Calculated properties

alpha-Ga2O3 [R-3c], Hf on Ga's site, charge +1 by HSE06 (partly with r2SCAN force constants) + T-matrix (remark: not checked against measurements; the defect's scattering is probably a little low; a weak resonance can come from the cell's size) => resonant frequency of phonon–defect scattering 3.0 THz
amorphous InGaZnO4, O atom (bonded to 3 In; 3.34 Å from the defect) at interstitial H (charge +1; as a hydroxyl; nearest metals Ga at 2.5 Å, In at 2.7 Å, In at 2.8 Å, Ga at 3.1 Å and In at 3.1 Å) by r²SCAN (remark: such values missed their lab check; a learned potential made the glass) => ¹⁷O quadrupolar coupling constant C_Q 4.86 MHz, quadrupolar asymmetry parameter η_Q 0.39
gas-phase dissociation Zr(OMe)4(NH3) → Zr(OMe)3(NH3) + OCH3 by B2GP-PLYP-D3(BJ)//ωB97X-D3(BJ) (remark: not checked against measurements) => energy required to break the bond at T = 0 K 4.92 eV
CuCl₂ in its bulk form [C2/m], etch reaction CuCl2(s) + CH3CN(g) → CuCl2(CH3CN)(g) by HSE06-D3(BJ)//r2SCAN+rVV10 (remark: only r2SCAN+rVV10 has a lab check's verdict) => overall reaction energy per removed atom 1.13 eV
alpha-quartz SiO2 [P3221], interstitial Fe, charge +1, spin 3/2, about C2 symmetry, nucleus: O with 2 Si at 1.65 Å and 1 Fe at 2.11 Å, 2.11 Å from the atom with the most spin, mean of 2 alike by HSE06 => isotropic hyperfine interaction with the oxygen-17 nucleus -6.18 MHz, axial component of the ¹⁷O hyperfine tensor, (A∥ − A_iso)/2 -1.19 MHz, oxygen-17 quadrupole coupling constant (QCC) -5.00 MHz, electric field gradient asymmetry parameter 0.52, Voronoi spin population of the atom 0.029 electrons, N_s↑ − N_s↓ in the atom's PAW sphere 0.002 electrons
HfCl(H₂O)₇³⁺ (aq), CN 8 dodecahedron, mult. = 1 by B3LYP-D4/C-PCM with no outer waters => highest vibrational wavenumber in the harmonic approximation 3808 cm^-1
bare W(110) surface, N atom (bonded to O, and to 3 W of the surface) of intact adsorbed NO, adsorbate coverage of 0.88 per nm² by PBEsol ΔSCF on r2SCAN+rVV10 geometries (remark: its lab check passed, but had no case like this; at best metastable, as a reacted form is lower) => N 1s core-level binding energy relative to E_F (calibrated against one experimental peak) 398.52 eV
bare TiN(100), reaction [C4H7O]* + HfCl4 → Cl* + [C4H7O]HfCl3* at a full inhibitor layer of butanal (bound by butanal → C4H7O* + ½ H2; 5.6 per nm²), 1.78 nm² cell by r2SCAN+rVV10 (remark: not checked against measurements; in the adsorbed product the ligand only bridges to the surface) => reaction energy to the adsorbed products, relative to the separated reactants -0.09 eV